BaSrBiInS5 (Cmc2_1) by HSE (remark: doubtful: it includes the strain energy of another functional's geometry) => energy of mixing from Ba2BiInS5 and Sr2BiInS5 in the Cmc21 structure 0.886 meV/atom